DFT results

C1 Hf3 (P6322, no. 182) was studied in rMS-RPBEl, where its formation energy per atom equals -0.44 eV/atom.
LaGa2Si2 (P-3m1) was studied in LDA (remark: doubtful: it includes the strain energy of another functional's geometry), where its formation energy per atom equals -0.36 eV/atom.
Within r²SCAN, As1 Cd2 Cs1 Rb1 Sb1 (P1, no. 1) is found to have a formation energy per atom of -0.52 eV/atom.
S4 Sc5 Si1 (I4/m, no. 87) was studied in WC (remark: doubtful: it includes the strain energy of another functional's geometry), where its formation energy per atom equals -1.79 eV/atom.